Calculated properties

SnSi7 [Amm2], on the lattice of GeSi7; vdW-DF-C09; density of states within about 0.2 eV of the Fermi energy 0.031 states/eV per atom
AgGaOTe [R3m], at 4 GPa; DFT (PBEsol); density of states within about 0.2 eV of the Fermi energy 0.320 states/eV per atom
BaPb [Cmcm], +1.6% (001) biaxial strain; PBEsol+D3; density of states within about 0.2 eV of the Fermi energy 0.448 states/eV per atom
KLaSi4 [Pmmm], +3% (100) biaxial strain; RPBE+D3; density of states within about 0.2 eV of the Fermi energy 0.412 states/eV per atom